Relaxed structures from a DFT study of these cases:
- a Si dangling bond (backed by three Si, a model of the Pb1 centre) with Al in place of the Si near the interface of Si4O5N2 on Si(001)
- a Si dangling bond (backed by three Si, a model of the Pb1 centre) near the interface of Si4O5N2 on Si(001)

They can include metastable forms and reference structures, such as a clean host or a free molecule. Learned potentials proposed many of the starting structures, and made any amorphous part.

A periodic cell (AlH5N22O54Si153), relaxed in r2SCAN:
235
Lattice="11.5491 0 0 0 11.5491 0 -0.5436 -0.5228 28.8671" pbc="T T T"
O 11.213 7.38 0.151
O 3.275 11.317 0.308
O 0.387 11.373 0.269
O 4.965 6.025 0.498
Si 4.243 7.498 0.461
Si 10.301 11.445 0.497
Si 9.346 3.854 0.569
Si 4.917 11.251 0.615
Si 2.202 3.477 0.65
Si 5.205 3.297 0.839
Al 1.762 7.47 0.935
Si 9.67 7.492 1.017
Si 1.822 11.334 1.122
Si 9.564 1.799 1.817
O 5.05 8.026 1.809
Si 5.397 5.315 1.953
Si 9.558 9.61 1.97
Si 5.47 1.454 2.128
Si 1.718 5.374 2.063
Si 1.826 1.784 2.234
Si 9.422 5.538 2.21
Si 5.38 9.585 2.231
Si 1.7 9.416 2.351
Si 7.566 1.705 3.244
Si 7.364 5.63 3.324
Si 7.517 9.567 3.294
Si 11.342 1.85 3.425
Si 11.382 5.492 3.493
Si 3.612 5.568 3.478
Si 3.681 1.719 3.628
Si 11.29 9.498 3.568
Si 3.584 9.565 3.723
Si 7.465 3.662 4.676
Si 7.465 7.583 4.681
Si 7.525 11.421 4.748
Si 11.31 -0.083 4.828
Si 11.327 7.491 4.808
Si 3.667 3.693 4.894
Si 11.327 3.661 4.914
Si 3.644 7.513 4.855
Si 3.58 11.442 5.044
Si 9.373 7.516 6.123
Si 1.724 3.674 6.242
Si 5.619 3.673 6.181
Si 9.348 3.679 6.167
Si 1.699 7.529 6.19
Si 5.597 7.544 6.156
Si 5.616 11.402 6.186
Si 9.396 11.423 6.18
Si 1.626 -0.109 6.273
Si 5.618 5.619 7.533
Si 9.381 5.617 7.533
Si 1.679 9.47 7.537
Si 5.588 9.467 7.532
Si 9.408 9.462 7.501
Si 1.696 1.782 7.627
Si 5.599 1.755 7.556
Si 9.381 1.771 7.567
Si 1.713 5.621 7.577
Si 3.663 1.747 8.912
Si 7.484 1.747 8.947
Si 11.315 1.771 8.944
Si 3.672 5.625 8.907
Si 7.498 5.624 8.941
Si 11.32 5.621 8.919
Si 3.625 9.488 8.863
Si 7.504 9.477 8.901
Si 11.323 9.477 8.897
Si 3.639 7.588 10.247
Si 3.642 -0.175 10.276
Si 7.491 -0.174 10.318
Si 11.344 -0.167 10.303
Si 3.664 3.671 10.254
Si 7.487 3.676 10.272
Si 11.338 3.686 10.287
Si 7.503 7.574 10.276
Si 11.347 7.578 10.266
Si 1.745 3.649 11.624
Si 9.405 3.639 11.614
Si 5.572 3.683 11.632
Si 1.725 7.552 11.646
Si 9.437 7.599 11.624
Si 5.559 7.654 11.608
Si 1.741 -0.176 11.675
Si 5.54 -0.17 11.666
Si 9.428 -0.162 11.678
Si 9.457 5.609 12.841
Si 5.517 5.693 12.851
Si 5.545 1.753 13.017
Si 1.736 5.579 12.956
Si 1.729 1.749 13.054
Si 9.422 1.754 13.052
Si 1.787 9.456 13.071
Si 5.596 9.515 13.113
Si 9.429 9.487 13.071
Si 7.495 5.773 14.047
Si -0.232 5.434 14.245
Si 3.675 5.668 14.31
Si -0.201 1.703 14.437
Si 7.464 1.721 14.383
Si 3.658 1.806 14.437
Si -0.168 9.414 14.393
Si 3.695 9.451 14.528
Si 7.54 9.617 14.516
Si 7.317 3.856 15.291
Si -0.137 7.359 15.526
Si 7.517 7.544 15.601
Si 3.602 3.803 15.749
Si -0.192 -0.245 15.807
Si 3.728 -0.108 15.818
Si -0.274 3.609 15.831
Si 3.724 7.467 15.879
Si 7.615 -0.022 16.056
Si 9.062 3.858 16.749
Si 5.614 4.438 16.809
Si 9.479 7.081 16.782
Si 1.673 6.877 16.929
Si 1.741 0.168 17.025
H 1.72 1.667 17.038
Si 5.772 6.791 16.964
Si 1.693 4.369 17.063
Si 5.579 -0.052 17.312
N 9.281 5.424 17.421
Si 9.677 -0.048 17.476
O 8.304 2.753 17.779
O 1.362 7.843 18.232
O 5.367 10.102 18.219
N 5.654 1.334 18.43
O 6.039 3.943 18.355
N 9.771 7.63 18.423
O 10.247 1.113 18.524
O 1.975 3.706 18.549
O 6.283 6.961 18.524
O 9.465 10.232 18.471
Si 6.904 2.589 18.608
Si 9.703 6.001 18.953
Si 1.849 -0.059 19.361
Si 9.386 8.932 19.432
O 11.137 5.436 19.462
N 3.564 -0.112 19.622
O 3.416 8.66 19.565
Si 4.432 9.931 19.561
Si 1.807 8.371 19.687
Si 4.546 1.312 19.793
Si 7.141 7.049 19.901
Si 10.872 1.322 20.027
N 1.051 1.483 19.952
Si 1.93 3.033 20.027
N 7.801 8.652 20.031
O 7.415 2.303 20.109
N 8.495 5.915 20.14
N 1.187 9.987 20.058
N 3.494 2.523 20.566
O 1.364 7.096 20.681
O 7.563 -0.318 20.829
Si 0.457 5.694 20.814
O 10.374 9.028 20.773
O 5.412 9.692 20.826
O 10.601 -0.003 20.904
O 10.151 2.506 20.879
O 1.339 4.291 20.975
H 6.158 6.817 20.959
Si 7.017 9.729 21.089
Si 7.057 1.175 21.241
Si -0.101 10.201 21.182
N 5.376 1.152 21.345
Si 9.035 5.639 21.742
N 10.772 5.863 22.037
H 2.901 0.541 22.093
Si 3.892 1.62 22.073
O 8.649 4.153 22.247
Si 9.271 2.665 22.257
O 8.012 1.649 22.457
O 8.139 6.686 22.591
O 7.321 9.254 22.624
O 0.549 10.406 22.668
Si 7.262 7.804 23.347
O 5.683 7.386 23.405
O 10.214 2.43 23.539
O 3.98 2.062 23.641
H 1.392 4.878 23.698
Si 10.997 6.186 23.717
O 10.8 7.778 24.033
Si 1.046 10.912 24.155
N 0.917 5.524 24.316
O 2.555 -0.053 24.361
H 7.132 4.375 24.428
O 3.268 8.044 24.359
O 9.713 5.55 24.502
O 0.099 0.57 24.655
Si 4.758 7.499 24.728
Si 3.622 1.054 24.911
Si 10.519 1.683 24.934
N 7.879 7.753 24.952
N 0.921 9.485 25.091
N 7.181 4.959 25.252
Si 10.938 8.785 25.302
O 4.955 0.285 25.415
Si 8.447 6.102 25.355
O 9.824 9.94 25.434
O 4.679 6.042 25.467
Si 2.235 8.511 25.544
O 9.236 0.942 25.591
N 5.42 8.641 25.826
O 11.006 2.829 25.956
Si 1.428 5.571 25.966
N 7.3 10.564 26.028
O 3.076 1.967 26.127
Si 7.096 8.844 26.058
Si 8.923 11.04 26.239
Si 5.809 5.159 26.262
O 1.868 7.102 26.286
O 2.544 4.481 26.378
O 2.992 9.436 26.615
Si 5.955 -0.072 26.661
O 10.955 7.934 26.677
N 5.145 3.682 26.836
Si 3.446 3.29 27.027
N 0.09 5.263 27.014
N 8.964 6.189 26.982
Si 4.471 9.125 27.163
O 6.52 1.299 27.315
Si -0.352 3.619 27.344
Si 10.562 6.534 27.384
O 6.404 6.027 27.522
O 7.507 8.4 27.577
O 9.225 11.042 27.832
N 5.109 10.555 27.883
Si 6.114 2.744 27.962
Si 7.737 6.832 27.998
O 0.748 2.792 28.169
O 4.374 7.891 28.174
O 9.942 3.647 28.331
O 7.481 3.435 28.477
N 3.201 2.95 28.726

A periodic cell (AlH5N22O54Si153), relaxed in r2SCAN:
235
Lattice="11.5491 0 0 0 11.5491 0 -0.5436 -0.5228 28.8671" pbc="T T T"
O 11.042 7.354 0.152
O 3.295 11.317 0.318
O 0.392 11.372 0.278
O 5.164 6.005 0.536
Si 4.512 7.499 0.54
Si 10.302 11.436 0.502
Si 9.325 3.85 0.574
Si 4.938 11.249 0.617
Si 2.203 3.481 0.651
Si 5.211 3.277 0.834
Si 9.568 7.474 1.004
Al 2.127 7.487 1.088
Si 1.835 11.348 1.115
Si 9.562 1.795 1.819
O 5.418 8.039 1.806
Si 5.464 5.255 2.003
Si 9.547 9.598 1.966
Si 5.482 1.445 2.135
Si 1.712 5.369 2.052
Si 1.834 1.792 2.237
Si 9.393 5.531 2.218
Si 5.477 9.624 2.253
Si 1.72 9.449 2.368
Si 7.577 1.711 3.26
Si 11.347 1.85 3.422
Si 7.383 5.609 3.389
Si 7.571 9.621 3.355
Si 11.372 5.508 3.476
Si 3.626 5.556 3.464
Si 3.693 1.715 3.63
Si 11.291 9.481 3.555
Si 3.634 9.555 3.702
Si 7.485 3.649 4.718
Si 7.481 7.598 4.697
Si 3.667 7.506 4.846
Si 11.338 7.49 4.811
Si 7.558 11.456 4.797
Si 11.328 11.458 4.817
Si 3.684 3.689 4.899
Si 11.344 3.67 4.901
Si 3.614 11.429 5.037
Si 9.389 7.52 6.134
Si 1.736 3.675 6.239
Si 5.628 3.669 6.2
Si 9.378 3.679 6.182
Si 1.718 7.526 6.182
Si 5.612 7.547 6.164
Si 5.634 11.409 6.206
Si 9.436 11.435 6.202
Si 1.651 11.43 6.26
Si 5.631 5.621 7.542
Si 9.399 5.619 7.543
Si 1.696 9.466 7.535
Si 5.601 9.468 7.542
Si 9.426 9.466 7.511
Si 1.714 1.775 7.617
Si 5.608 1.757 7.577
Si 9.415 1.777 7.588
Si 1.73 5.622 7.576
Si 3.67 1.747 8.921
Si 3.685 5.627 8.913
Si 7.513 5.624 8.948
Si 11.339 5.624 8.924
Si 3.637 9.488 8.869
Si 7.519 9.478 8.908
Si 11.343 9.476 8.903
Si 7.504 1.749 8.954
Si 11.346 1.771 8.956
Si -0.186 -0.169 10.311
Si 3.652 -0.175 10.283
Si 7.506 -0.172 10.324
Si -0.189 3.688 10.294
Si 3.675 3.672 10.261
Si 7.502 3.677 10.279
Si -0.185 7.579 10.273
Si 3.651 7.589 10.254
Si 7.517 7.574 10.282
Si 9.423 3.639 11.617
Si 1.76 3.652 11.635
Si 5.584 3.683 11.637
Si 9.452 7.599 11.629
Si 5.572 7.654 11.614
Si 1.755 -0.177 11.686
Si 5.553 -0.169 11.67
Si 9.444 -0.162 11.682
Si 1.739 7.553 11.655
Si 9.472 5.608 12.845
Si 5.529 5.692 12.856
Si 5.556 1.753 13.022
Si 1.749 5.581 12.965
Si 1.74 1.749 13.06
Si 9.435 1.754 13.056
Si 1.799 9.456 13.081
Si 5.607 9.516 13.118
Si 9.441 9.488 13.076
Si 7.509 5.771 14.05
Si -0.22 5.434 14.251
Si 3.687 5.669 14.317
Si -0.189 1.703 14.442
Si 7.475 1.721 14.386
Si 3.668 1.807 14.442
Si -0.157 9.414 14.4
Si 3.707 9.453 14.535
Si 7.551 9.618 14.52
Si 7.327 3.855 15.294
Si -0.127 7.359 15.532
Si 7.528 7.544 15.601
Si -0.183 -0.244 15.813
Si 3.735 -0.106 15.824
Si -0.265 3.608 15.838
Si 3.61 3.803 15.755
Si 3.732 7.468 15.885
Si 7.623 -0.021 16.061
Si 9.069 3.855 16.754
Si 5.623 4.438 16.811
Si 9.488 7.08 16.785
Si 1.681 6.877 16.936
Si 1.747 0.166 17.033
H 1.727 1.665 17.048
Si 5.781 6.792 16.963
Si 1.702 4.367 17.071
Si 5.585 -0.049 17.317
N 9.291 5.423 17.422
Si 9.685 -0.048 17.482
O 8.31 2.753 17.785
O 1.367 7.843 18.238
O 5.371 10.102 18.218
N 5.659 1.335 18.438
O 6.046 3.945 18.357
N 9.78 7.628 18.425
O 10.252 1.11 18.535
O 6.291 6.962 18.522
O 9.477 10.229 18.473
Si 6.909 2.591 18.614
O 1.983 3.704 18.556
Si 9.71 5.999 18.956
Si 1.853 -0.061 19.37
Si 9.394 8.93 19.434
O 11.143 5.434 19.466
N 3.569 -0.112 19.625
O 3.421 8.659 19.567
Si 4.436 9.931 19.561
Si 1.812 8.37 19.695
Si 4.55 1.311 19.801
Si 7.148 7.049 19.899
Si 10.877 1.318 20.038
N 1.055 1.481 19.959
Si 1.933 3.031 20.035
N 7.807 8.653 20.027
O 7.415 2.309 20.117
N 8.499 5.913 20.139
N 1.194 9.985 20.07
N 3.496 2.52 20.575
O 1.37 7.094 20.687
O 7.567 -0.313 20.822
Si 0.459 5.694 20.821
O 10.379 9.023 20.776
O 5.418 9.693 20.823
O 10.61 -0.008 20.917
O 10.155 2.501 20.887
O 1.342 4.29 20.981
H 6.158 6.819 20.952
Si 7.023 9.732 21.082
Si 7.06 1.176 21.246
Si -0.096 10.194 21.195
N 5.379 1.151 21.354
Si 9.035 5.638 21.744
N 10.773 5.867 22.041
H 2.908 0.527 22.098
Si 3.891 1.613 22.081
O 8.651 4.15 22.246
Si 9.274 2.663 22.265
O 8.015 1.647 22.463
O 8.121 6.682 22.579
O 7.325 9.258 22.616
O 0.547 10.386 22.685
Si 7.247 7.805 23.331
O 5.66 7.407 23.38
O 10.214 2.427 23.548
O 3.965 2.058 23.649
H 1.421 4.931 23.716
Si 10.988 6.19 23.724
O 10.789 7.782 24.038
Si 1.038 10.897 24.174
N 0.902 5.534 24.341
O 2.546 -0.065 24.375
H 7.117 4.373 24.364
O 3.236 8.051 24.372
O 9.697 5.548 24.488
O 0.092 0.561 24.663
Si 4.735 7.506 24.706
Si 3.607 1.051 24.919
Si 10.516 1.678 24.944
N 7.86 7.748 24.933
N 0.908 9.479 25.126
N 7.153 4.949 25.194
Si 8.42 6.091 25.334
Si 10.924 8.772 25.321
O 4.946 0.29 25.42
O 4.646 6.031 25.411
O 9.813 9.933 25.441
O 9.232 0.938 25.599
Si 2.221 8.502 25.578
N 5.407 8.646 25.803
O 11.003 2.821 25.967
Si 1.397 5.575 25.997
Si 7.086 8.843 26.036
N 7.294 10.565 26.02
O 3.055 1.962 26.136
Si 5.779 5.145 26.198
Si 8.917 11.035 26.244
O 1.861 7.097 26.332
O 2.518 4.482 26.398
Si 5.957 -0.066 26.656
O 10.925 7.91 26.686
O 2.99 9.414 26.654
N 5.128 3.676 26.812
Si 3.431 3.29 27.026
N 0.055 5.262 27.033
N 8.915 6.167 26.96
Si 4.488 9.124 27.16
O 6.525 1.306 27.305
Si -0.365 3.616 27.354
O 6.356 6.033 27.443
Si 10.504 6.521 27.41
O 7.485 8.394 27.555
O 9.221 11.033 27.838
Si 6.106 2.752 27.944
N 5.117 10.559 27.881
Si 7.679 6.816 27.966
O 0.746 2.794 28.175
O 4.448 7.886 28.172
O 9.93 3.617 28.342
O 7.464 3.45 28.475
N 3.204 2.969 28.734

A periodic cell (AlH5N22O54Si153, charge +2), relaxed in r2SCAN:
235
Lattice="11.5491 0 0 0 11.5491 0 -0.5436 -0.5228 28.8671" pbc="T T T"
Si 5.595 7.431 0.025
O 11.13 7.376 0.176
O 0.428 11.374 0.219
O 3.357 11.303 0.324
Si 10.342 11.475 0.469
Si 2.179 3.444 0.638
Si 9.327 3.875 0.551
Si 4.999 11.296 0.613
Si 5.187 3.341 0.847
O 4.844 6.253 0.758
Al 1.215 7.409 1.063
Si 9.571 7.55 1.109
O 6.457 8.232 1.117
Si 1.867 11.333 1.066
Si 9.59 1.815 1.796
Si 1.754 5.323 2.035
Si 5.791 9.538 2.024
Si 9.652 9.671 2.014
Si 5.518 1.493 2.118
Si 5.364 5.296 2.076
Si 1.858 1.752 2.222
Si 9.391 5.535 2.213
Si 1.837 9.38 2.238
Si 7.612 1.713 3.246
Si 11.377 1.829 3.404
Si 7.368 5.629 3.38
Si 3.843 9.278 3.442
Si 7.679 9.628 3.408
Si 3.576 5.468 3.544
Si 11.387 5.494 3.472
Si 11.436 9.456 3.539
Si 3.723 1.629 3.607
Si 7.496 3.645 4.7
Si 7.524 7.589 4.714
Si 7.611 -0.078 4.807
Si 11.381 7.472 4.808
Si 3.727 11.216 4.843
Si 11.405 11.433 4.797
Si 3.688 3.575 4.919
Si 11.369 3.638 4.89
Si 3.698 7.425 4.856
Si 9.433 7.498 6.136
Si 1.75 3.619 6.245
Si 5.647 3.63 6.192
Si 9.398 3.663 6.162
Si 1.75 7.489 6.185
Si 5.647 7.508 6.168
Si 1.776 11.337 6.162
Si 5.66 11.35 6.159
Si 9.504 11.405 6.184
Si 5.624 1.702 7.542
Si 5.657 5.58 7.537
Si 9.434 5.591 7.535
Si 1.728 9.431 7.52
Si 5.628 9.435 7.533
Si 9.457 9.444 7.504
Si 1.775 1.684 7.563
Si 9.457 1.749 7.562
Si 1.764 5.577 7.569
Si -0.152 1.713 8.913
Si 3.701 1.711 8.904
Si 7.53 1.701 8.916
Si 3.712 5.594 8.908
Si 7.542 5.59 8.935
Si 11.372 5.588 8.914
Si 7.545 9.446 8.897
Si 11.374 9.448 8.889
Si 3.664 9.457 8.859
Si 3.698 3.636 10.246
Si 7.524 3.632 10.249
Si 3.673 7.559 10.244
Si -0.149 3.637 10.259
Si -0.16 7.548 10.257
Si 7.538 7.541 10.269
Si -0.167 11.347 10.299
Si 3.672 11.343 10.272
Si 7.526 11.345 10.308
Si 1.782 3.622 11.621
Si 5.608 3.65 11.617
Si 9.451 3.595 11.581
Si 1.758 7.526 11.643
Si 5.592 7.626 11.602
Si 9.473 7.57 11.612
Si 1.772 -0.203 11.674
Si 5.572 -0.196 11.656
Si 9.461 -0.192 11.667
Si 9.488 5.57 12.814
Si 5.543 5.661 12.838
Si 1.761 5.553 12.949
Si 1.752 1.723 13.049
Si 5.569 1.727 13.008
Si 9.447 1.726 13.039
Si 1.809 9.43 13.068
Si 5.62 9.49 13.104
Si 9.453 9.459 13.061
Si 7.525 5.741 14.027
Si -0.213 5.409 14.234
Si 3.697 5.644 14.3
Si -0.182 1.682 14.428
Si 7.486 1.699 14.371
Si 3.679 1.786 14.428
Si -0.149 9.39 14.386
Si 3.716 9.433 14.519
Si 7.561 9.594 14.505
Si 7.331 3.832 15.28
Si -0.129 7.335 15.518
Si 7.529 7.516 15.579
Si 3.611 3.781 15.742
Si -0.183 -0.264 15.796
Si 3.738 -0.126 15.81
Si -0.267 3.589 15.824
Si 3.73 7.448 15.864
Si 7.621 -0.041 16.047
Si 9.066 3.837 16.748
Si 5.622 4.422 16.793
Si 9.482 7.06 16.772
Si 5.775 6.776 16.94
Si 1.679 6.857 16.921
Si 1.746 0.16 17.012
H 1.731 1.659 17.022
Si 1.696 4.355 17.051
Si 5.58 -0.065 17.31
N 9.276 5.406 17.421
Si 9.678 -0.059 17.459
O 8.303 2.737 17.779
O 1.359 7.811 18.232
O 5.354 10.093 18.219
O 6.04 3.935 18.343
N 5.652 1.322 18.431
N 9.752 7.619 18.415
O 10.244 1.106 18.506
O 1.957 3.714 18.55
O 6.265 6.96 18.506
O 9.462 10.226 18.46
Si 6.9 2.581 18.604
Si 9.678 5.994 18.952
Si 1.834 -0.06 19.348
Si 9.372 8.928 19.416
O 11.1 5.426 19.485
N 3.548 -0.113 19.621
O 3.395 8.655 19.572
Si 4.409 9.927 19.554
Si 1.786 8.361 19.683
Si 4.533 1.308 19.783
N 1.034 1.482 19.945
Si 7.114 7.06 19.88
Si 10.856 1.321 20.009
Si 1.908 3.035 20.022
N 7.784 8.657 20.018
N 1.165 9.983 20.043
O 7.401 2.309 20.114
N 8.462 5.927 20.141
N 3.476 2.525 20.554
O 1.327 7.098 20.694
O 7.545 -0.314 20.826
Si 0.43 5.691 20.824
O 10.35 9.023 20.768
O 5.389 9.691 20.824
O 10.579 -0.001 20.895
O 10.131 2.506 20.865
O 1.313 4.289 20.985
H 6.136 6.843 20.951
Si 6.993 9.736 21.063
Si 7.036 1.178 21.237
Si -0.125 10.201 21.156
N 5.356 1.157 21.348
Si 8.993 5.633 21.732
H 2.884 0.548 22.099
Si 3.867 1.634 22.053
N 10.729 5.86 22.056
Si 9.243 2.667 22.23
O 8.615 4.151 22.245
O 7.995 1.643 22.459
O 8.098 6.657 22.634
O 7.281 9.25 22.61
O 0.521 10.409 22.654
Si 7.21 7.805 23.316
O 5.626 7.39 23.419
O 10.182 2.466 23.529
O 3.931 2.098 23.627
H 1.348 4.922 23.715
Si 10.936 6.196 23.723
O 10.721 7.786 24.049
Si 0.997 10.934 24.127
N 0.863 5.558 24.337
O 2.501 -0.026 24.372
O 3.199 8.086 24.364
O 0.051 0.585 24.641
O 9.663 5.574 24.574
Si 4.695 7.579 24.714
Si 3.57 1.093 24.883
Si 10.497 1.719 24.911
H 7.23 4.194 24.854
N 7.801 7.793 24.95
N 0.847 9.512 25.086
Si 10.873 8.811 25.293
O 4.907 0.327 25.397
N 7.106 5.059 25.368
Si 8.395 6.187 25.364
O 9.758 9.963 25.418
Si 2.158 8.556 25.542
O 9.219 1 25.614
O 4.608 6.158 25.557
N 5.362 8.707 25.825
O 11.008 2.866 25.929
Si 1.375 5.623 25.976
Si 7.044 8.933 26.015
N 7.269 10.639 25.996
O 3.057 2.016 26.12
Si 8.902 -0.46 26.227
Si 5.693 5.21 26.269
O 1.805 7.156 26.312
O 2.497 4.539 26.406
Si 5.924 -0.006 26.622
O 2.915 9.53 26.579
O 10.865 7.96 26.687
N 5.088 3.769 26.886
Si 3.381 3.326 27.032
N 0.035 5.297 27.031
N 8.865 6.249 27.024
Si 4.383 9.226 27.123
O 6.472 1.372 27.284
Si -0.376 3.631 27.326
Si 10.495 6.551 27.375
O 7.446 8.5 27.55
O 6.195 6.228 27.77
O 9.213 11.041 27.822
N 5.102 10.6 27.85
Si 6.086 2.793 27.979
Si 7.771 7.005 28.067
O 4.122 7.944 28.126
O 0.727 2.805 28.153
O 9.906 3.661 28.295
O 7.447 3.514 28.467
N 3.184 2.996 28.732

A periodic cell (AlH5N22O54Si153, charge +1, net moment 1 μB), relaxed in r2SCAN:
235
Lattice="11.5491 0 0 0 11.5491 0 -0.5436 -0.5228 28.8671" pbc="T T T"
Si 5.596 7.431 0.041
O 11.14 7.364 0.173
O 3.349 11.286 0.347
O 0.43 11.366 0.252
Si 10.348 11.461 0.492
Si 9.324 3.874 0.561
Si 4.987 11.289 0.632
Si 2.162 3.51 0.687
Al 1.5 7.462 0.747
O 4.855 6.247 0.771
Si 5.167 3.344 0.867
Si 9.646 7.539 1.11
O 6.451 8.235 1.135
Si 1.865 11.302 1.119
Si 9.59 1.812 1.806
Si 1.74 5.431 2.034
Si 5.779 9.536 2.046
Si 9.664 9.657 2.033
Si 5.504 1.492 2.132
Si 5.362 5.298 2.099
Si 1.851 1.762 2.223
Si 9.412 5.535 2.223
Si 1.806 9.323 2.253
Si 7.606 1.713 3.253
Si 11.378 1.826 3.419
Si 7.38 5.626 3.381
Si 3.815 9.288 3.45
Si 7.682 9.623 3.41
Si 3.558 5.475 3.547
Si 11.407 5.49 3.479
Si 3.706 1.634 3.619
Si 11.443 9.461 3.564
Si 7.495 3.647 4.708
Si 7.525 7.587 4.721
Si 7.607 -0.081 4.813
Si 11.376 7.467 4.812
Si 11.391 11.433 4.814
Si 3.683 3.585 4.923
Si 11.358 3.642 4.896
Si 3.697 7.429 4.861
Si 3.719 11.219 4.851
Si 9.434 7.498 6.144
Si 1.742 3.619 6.249
Si 5.642 3.632 6.197
Si 9.394 3.659 6.174
Si 1.746 7.491 6.188
Si 5.643 7.51 6.173
Si 1.767 11.342 6.17
Si 5.654 11.353 6.164
Si 9.494 11.413 6.199
Si 5.621 1.704 7.549
Si 5.654 5.582 7.543
Si 9.428 5.591 7.542
Si 1.723 9.432 7.524
Si 5.625 9.438 7.537
Si 9.45 9.446 7.511
Si 1.769 1.688 7.57
Si 9.442 1.752 7.579
Si 1.759 5.578 7.572
Si -0.159 1.716 8.919
Si 3.696 1.713 8.909
Si 7.52 1.704 8.931
Si 3.707 5.594 8.912
Si 7.537 5.59 8.943
Si 11.367 5.589 8.919
Si 7.54 9.449 8.904
Si 3.659 9.458 8.863
Si 11.369 9.45 8.893
Si 3.667 7.56 10.248
Si -0.155 3.639 10.265
Si 3.693 3.638 10.252
Si 7.516 3.635 10.26
Si -0.167 7.549 10.262
Si 7.532 7.543 10.275
Si -0.172 11.349 10.304
Si 3.666 11.344 10.277
Si 7.518 11.346 10.318
Si 1.777 3.623 11.626
Si 9.445 3.598 11.588
Si 5.601 3.652 11.626
Si 1.752 7.528 11.648
Si 5.585 7.627 11.608
Si 9.467 7.572 11.618
Si 1.766 -0.202 11.679
Si 5.564 -0.195 11.664
Si 9.455 -0.19 11.673
Si 9.482 5.572 12.821
Si 5.536 5.663 12.845
Si 5.562 1.728 13.014
Si 9.441 1.728 13.045
Si 1.754 5.554 12.954
Si 1.746 1.725 13.055
Si 1.803 9.432 13.074
Si 5.613 9.491 13.111
Si 9.447 9.461 13.068
Si 7.519 5.742 14.033
Si -0.219 5.41 14.24
Si 3.69 5.645 14.306
Si -0.189 1.684 14.434
Si 7.479 1.7 14.378
Si 3.672 1.787 14.434
Si -0.155 9.392 14.393
Si 3.709 9.434 14.526
Si 7.554 9.596 14.512
Si 7.324 3.833 15.287
Si -0.136 7.336 15.524
Si 7.523 7.518 15.584
Si 3.604 3.782 15.748
Si -0.191 -0.262 15.804
Si 3.731 -0.124 15.817
Si -0.274 3.59 15.831
Si 3.724 7.449 15.869
Si 7.613 -0.039 16.055
Si 9.058 3.838 16.754
Si 5.615 4.423 16.799
Si 9.476 7.061 16.777
Si 5.768 6.777 16.944
Si 1.674 6.855 16.924
Si 1.74 0.163 17.017
H 1.724 1.662 17.028
Si 1.69 4.354 17.058
Si 5.572 -0.063 17.318
N 9.269 5.408 17.425
Si 9.67 -0.057 17.468
O 8.295 2.74 17.789
O 1.355 7.811 18.235
O 5.345 10.095 18.227
N 5.642 1.324 18.44
O 6.032 3.937 18.351
N 9.746 7.62 18.421
O 10.233 1.107 18.519
O 6.258 6.965 18.51
O 9.455 10.226 18.469
Si 6.891 2.583 18.612
O 1.953 3.712 18.557
Si 9.67 5.995 18.957
Si 1.826 -0.06 19.352
Si 9.365 8.927 19.424
O 11.093 5.426 19.486
N 3.539 -0.113 19.631
O 3.388 8.655 19.58
Si 4.402 9.927 19.563
Si 1.779 8.36 19.686
Si 4.524 1.309 19.795
Si 7.106 7.06 19.886
Si 10.847 1.32 20.023
N 1.026 1.481 19.953
Si 1.9 3.034 20.03
N 7.777 8.658 20.026
N 1.156 9.982 20.038
O 7.392 2.309 20.121
N 8.452 5.925 20.141
N 3.467 2.525 20.566
O 1.318 7.097 20.695
O 7.535 -0.313 20.83
Si 0.417 5.691 20.83
O 10.346 9.022 20.773
O 5.383 9.692 20.831
O 10.572 -0.005 20.902
O 10.124 2.502 20.881
O 1.302 4.288 20.989
H 6.124 6.84 20.952
Si 6.987 9.736 21.074
Si 7.028 1.178 21.246
Si -0.127 10.198 21.161
N 5.348 1.158 21.357
Si 8.98 5.637 21.738
H 2.878 0.548 22.108
Si 3.861 1.634 22.069
N 10.714 5.859 22.054
Si 9.232 2.672 22.246
O 8.597 4.153 22.242
O 7.986 1.644 22.467
O 8.089 6.674 22.621
O 7.277 9.257 22.62
O 0.537 10.406 22.645
Si 7.21 7.811 23.331
O 5.628 7.392 23.425
O 10.163 2.48 23.549
O 3.927 2.098 23.64
H 1.269 4.823 23.715
Si 10.924 6.187 23.726
O 10.732 7.779 24.049
Si 1 10.933 24.127
N 0.847 5.522 24.315
O 3.213 8.108 24.347
O 2.499 -0.019 24.381
O 0.039 0.582 24.609
O 9.636 5.575 24.557
Si 4.698 7.585 24.724
Si 3.57 1.094 24.905
Si 10.495 1.714 24.922
H 7.226 4.19 24.894
N 7.802 7.797 24.96
N 0.846 9.515 25.077
Si 10.874 8.808 25.296
O 4.911 0.327 25.404
N 7.094 5.066 25.384
Si 8.39 6.188 25.385
O 9.759 9.964 25.416
Si 2.159 8.554 25.526
O 9.221 0.993 25.626
O 4.607 6.167 25.568
N 5.364 8.715 25.831
O 11.039 2.836 25.941
Si 1.356 5.603 25.959
Si 7.043 8.932 26.035
N 7.271 10.64 26.018
O 3.061 2.011 26.143
Si 8.907 -0.467 26.246
O 1.79 7.139 26.237
Si 5.687 5.221 26.297
O 2.483 4.525 26.393
Si 5.921 -0.005 26.641
O 2.911 9.515 26.577
O 10.861 7.962 26.683
N 5.077 3.777 26.904
N 0.004 5.284 26.99
N 8.868 6.256 27.032
Si 3.368 3.332 27.057
Si 4.378 9.225 27.132
O 6.462 1.379 27.296
Si -0.384 3.629 27.332
Si 10.505 6.556 27.393
O 7.445 8.495 27.566
O 6.196 6.229 27.783
O 9.229 11.03 27.835
N 5.09 10.603 27.861
Si 6.069 2.796 28.002
Si 7.786 7.004 28.096
O 4.134 7.941 28.127
O 0.716 2.842 28.194
O 9.867 3.634 28.261
O 7.424 3.517 28.503
N 3.167 3.017 28.755
